Calculated properties

| Crystal | Symmetry | Case | Functional | Result |
|---|---|---|---|---|
| AsOF | Cc | +2% biaxial strain in the (100) plane | r2SCAN+D3(BJ) | volume 16.8 Å³/atom |
| TaW3Se5Te3 | P3m1 | - | DFT-LDA | theoretical band gap 0.00 eV |